Simulation summary

r2SCAN+D3(BJ) gives orthorhombic PdS2 (Pbca, orthorhombic) (remark: doubtful) a near-Fermi-level density of states (DOS, window half-width ≈ 0.4 eV) of 0.168 states/eV per atom.
WC gives a 2D sheet of SnPbSe2 (remark: doubtful: it includes the strain energy of another functional's geometry) an enthalpy of mixing from the two-dimensional end members SnSe and PbSe of the same structure type of 2.087 meV/atom.
MACE-MPA-0 (machine-learned potential) predicts that trigonal Ag2In3 (P-3m1, trigonal) has a second-order elastic constant C44 of 8.75 GPa, a Poisson's ratio νH in the Hill approximation of 0.442, a longitudinal wave velocity of the polycrystalline aggregate of 2.602 km s⁻¹, a vt (polycrystal) of 0.842 km s⁻¹ and a Debye temperature ΘD from the average sound velocity of 99.22 K.
HSEsol gives trigonal Mg2CdO3 (P-3m1, trigonal) a calculated smallest direct gap of 3.937 eV.
PBE gives a (100)-oriented surface of epsilon-Ag3Sn (d_slab = 9.8 Å) a near-Fermi-level density of states (DOS, window half-width ≈ 0.2 eV) of 0.260 states/eV per atom.
PBE gives a (110)-oriented surface of orthorhombic Cs2Pt3S2Se2 (Fmm2, orthorhombic) (d_slab = 5.6 Å) a conduction band minimum below the vacuum level of 3.06 eV.
r²SCAN predicts that a (100)-oriented surface of tetragonal Hf3Ge2 (P4/mbm, tetragonal) (d_slab = 7.1 Å) has an electron work function of 3.94 eV.
PET-OMat-S (machine-learned potential) predicts that monoclinic ordered Hf0.5Zr0.5N (Pm, monoclinic) has a shear modulus (VRH average) of 133.3 GPa, an isotropic Young's modulus in the Voigt–Reuss–Hill (VRH) scheme of 338.0 GPa and a Poisson's ratio νH in the Hill approximation of 0.268.
PET-MAD-S 1.6 (machine-learned potential) predicts that cubic ordered SnSe0.25S0.75 (Pm-3m, cubic) (remark: doubtful: the cell and its end members may not have kept one structure) has a formation energy referenced to the Fm-3m phases of SnSe and SnS of 9.934 meV/atom.
PET-MAD-S 1.6 (machine-learned potential) predicts that a neutral Al-on-P antisite in monoclinic In2Al2N3P (Cm, monoclinic) (32 atoms per supercell, pure elements as reference) has a formation enthalpy of 4.90 eV.
r²SCAN gives a (001) film of YNi (about 11 Å thick, with Al for the outermost Ni) an electron work function of 3.48 eV.
PBE+SOC predicts that a 2D sheet of rhombohedral GeBi2Te4 (R-3m, rhombohedral) (2L) has a valence band maximum below the vacuum level of 4.75 eV.